1. Co6 Cu1 Ni7 (P3m1, #156): EAM (force field) elastic constant C44 57.29 GPa, Poisson's ratio (Hill average) 0.316
2. Ga3 La1 Zn1 (I4mm, #107): r²SCAN lattice constant a 4.367 Å, lattice constant c 10.41 Å
3. Ca2 Pt6 Si3 (P31m, #157), neutral platinum vacancy defect (10-fold site), 33 atoms/cell: OFR2 density of states within about 0.4 eV of the Fermi level 0.397 states/eV per atom
4. C1 N3 Nb2 Zr2 (R3m, #160): r²SCAN formation energy -1.40 eV/atom
5. Ge2As2Te5 (P-3m1), Sc substituting for Te (next to 3 As), 1 in 20: r²SCAN+rVV10 lattice constant a 4.089 Å, lattice constant c 16.84 Å, mean distance from the doped site to its 3 nearest neighbours 2.910 Å, change in volume per atom -1.166 %
6. Au2 Pd9 Zn1 (P4/mmm, #123), platinum dopant on a palladium site (site 2 of 4), 1 out of 36: r²SCAN density of states within about 0.4 eV of the Fermi level 0.986 states/eV per atom
7. Hf3 S1 Te5 (P3m1, #156), antimony dopant on a tellurium site (site 5 of 5), 1 out of 20: r²SCAN (remark: doubtful: it includes the strain energy of another functional's geometry) substitution energy 1.65 eV
8. Au1 Pd1 Ti3 Zr1 (I4/mmm, #139): r²SCAN calculated band gap 0.00 eV
9. F6 Hg1 Mn1 (R-3, #148): MS-PBEl largest spin moment on one atom 2.728 μB
10. Au2 Hf1 N2 Zr5 (I4/mmm, #139): GGA-PBEsol bulk modulus 176 GPa
11. NbVC (C2/m), (010) surface, 7.5 Å film: HISS density of states within about 0.2 eV of the Fermi level 0.422 states/eV per atom
12. Si13 Sn3 (R3m, #160), neutral tin vacancy defect (site 2 of 3), 48 atoms/cell: r²SCAN calculated gap between filled and empty levels 0.000 eV